DFT results

The band of the bend of OH bonded to Si (mixed with the Si-O stretch of OH bonded to Si; motion of the slab's own bonds; the higher in wavenumber of 2 such; 4 modes per cell) at the reacting site before the step O-SiMe3* + AlCl3 → O-AlCl2* + SiMe3Cl (earlier: SiMe3(NMe2) binds at O-H and loses NMe2 as HNMe2) on (101) surface of α-cristobalite SiO₂ with 4.9 Q³ silanols/nm² (in-plane cell area of 1.6 nm²) was studied in rev-vdW-DF2 (remark: not checked against measurements), where its integrated IR absorption intensity per cell, polarised along the surface normal equals 31 km/mol.